| Crystal | Space group | System | Theory | Remark | Result |
|---|---|---|---|---|---|
| Cu2La2Sn | Cmmm | - | DFT-r2SCAN | - | lowest optical phonon at the zone centre (negative if imaginary) 66.01 cm⁻¹ |
| GeHfO4 | Cmmm | +3% equibiaxial strain in (001) | DFT-r2SCAN | without LO-TO splitting | top optical phonon 769 cm⁻¹ |
| As2OSe2 | P2_1 | - | rVV10 | - | bulk modulus 24 GPa |
| NV8 | Fm-3m | - | DFT-r2SCAN | - | density 6.104 g/cm³; mean distance to the nearest neighbour 2.130 Å; lattice constant a 7.712 Å; mean distance from the V site to its first shell of neighbours 2.573 Å |
| Li2MgSe2SnTe2 | C2 | - | r2SCAN+rVV10 | - | energy of formation -0.92 eV per atom |
| Co2Ir2Ni | Cm | - | PBEsol+DMFT | - | largest lasting moment of a d shell in the paramagnet 0.615 μB; largest instantaneous moment of a d shell 1.603 μB; mass enhancement of the quasiparticles 1.702 |
| Mg2In3GaO8 | R-3m | on the lattice of Cd2In3GaO8 | vdW-DF-cx | - | calculated band gap 1.65 eV |
| CaNRhSi | P4/nmm | - | DFT-r2SCAN | - | resistivity from phonons at 300 K (in the basal plane) 29.44 μΩ cm; resistivity from phonons at 300 K (along c) 456.4 μΩ cm; electron-phonon coupling constant λ 0.265; electrons' mean free path at 300 K 15.38 nm |